Task: estimate the r2SCAN meta-GGA result for the (100) surface of Al2TeS2 [I41md].
Answer: surface energy 0.59 J/m²

Q: What does r2SCAN+rVV10 give for the Ag1 Sn1 Tm1 (101̄3) surface [P6₃mc, hexagonal]?
A: The surface energy is 1.41 J/m².

Q: What does r2SCAN+U give for the neutral O vacancy (V(O)) in MgCoP₂O₇ (magnesium cobalt pyrophosphate) [C2, monoclinic] (in the oxygen-rich limit)?
A: The E_f is 4.11 eV.

Q: What does r2SCAN+rVV10 give for the Cs6 I4 Se1 (101̄0) surface [R3̄c, rhombohedral]?
A: The surface energy is 0.19 J/m².

Task: estimate the r2SCAN+rVV10 result for La4 O1 [Pm3̄m, cubic].
Answer: K0 49 GPa

Q: What does r2SCAN meta-GGA give for LiRhBi2 [Cmcm]?
A: The net magnetization is 0.00 μB per atom.

Q: What does RPBE give for Al1 Re2 [I4/mmm, tetragonal] (remark: on (110))?
A: The electrochemical double layer capacitance per unit area at the RPBE level is 15.6 μF/cm² and the DFT-RPBE potential of zero charge (pzc) is -0.17 V.

Task: estimate the r2SCAN+rVV10 result for the ordered InTe₀.₅S₂.₅ (1̄12) surface [P1, triclinic].
Answer: surface energy 0.34 J/m²